First-principles data

Calculations on InAs/In0.25Al0.75As0.75Sb0.25 on InAs0.25P0.75(001) with HSE06 with spin–orbit coupling yield a conduction band lineup (second layer measured from the first layer) of 1.05 eV, a valence band lineup (first layer measured from the second layer) of 0.150 eV, a computed energy gap of the first layer of 0.318 eV and a computed energy gap of the second layer of 1.52 eV.
With a dielectric-dependent hybrid with spin–orbit coupling, we obtain for AgNbO3/NaSbO3 on LSAT(001) (remark: this method failed a lab check: barrier for electrons) a conduction band lineup (second layer measured from the first layer) of -0.258 eV.
With HSE06 with spin–orbit coupling, we obtain for the junction between GeSn (Sn fraction 0.0625) and SiGe (Ge fraction 0.375), strained to Ge (001) a conduction band lineup (second layer measured from the first layer) of -0.419 eV, a valence band lineup (first layer measured from the second layer) of 0.476 eV, a computed energy gap of the first layer of 0.546 eV and a computed energy gap of the second layer of 0.602 eV.
With HSE06 with spin–orbit coupling, we obtain for the junction between Si0.375Ge0.5625Sn0.0625 and SiGe (Ge fraction 0.125), strained to Si0.875Ge0.125 (001) a conduction band lineup (second layer measured from the first layer) of -0.158 eV, a valence band lineup (first layer measured from the second layer) of 0.685 eV, a computed energy gap of the first layer of 0.545 eV and a computed energy gap of the second layer of 1.07 eV.
Calculations on the junction between InAs and In0.25Al0.5625Ga0.1875As0.3125Sb0.6875, strained to InP (001) with HSE06 with spin–orbit coupling yield a conduction band lineup (second layer measured from the first layer) of 1.18 eV, a valence band lineup (first layer measured from the second layer) of -0.336 eV, a computed energy gap of the first layer of 0.319 eV and a computed energy gap of the second layer of 1.17 eV.
With HSE06 with spin–orbit coupling, we obtain for the junction between HgZnTe (Hg fraction 0.5625) and MgSe, strained to GaSb (001) a conduction band lineup (second layer measured from the first layer) of 0.882 eV, a valence band lineup (first layer measured from the second layer) of 1.94 eV, a computed energy gap of the first layer of 0.539 eV and a computed energy gap of the second layer of 3.36 eV.
With HSE06 with spin–orbit coupling, we obtain for the junction between InAs and GaAsSb (Sb fraction 0.9375), strained to InAs (110) a conduction band lineup (second layer measured from the first layer) of 0.827 eV, a valence band lineup (first layer measured from the second layer) of -0.583 eV, a computed energy gap of the first layer of 0.300 eV and a computed energy gap of the second layer of 0.544 eV.
Calculations on the junction between AgTaO3 and SrHfO3, strained to NdScO3 (001) with a dielectric-dependent hybrid with spin–orbit coupling (remark: this method failed a lab check: barrier for electrons) yield a conduction band lineup (second layer measured from the first layer) of 2.11 eV.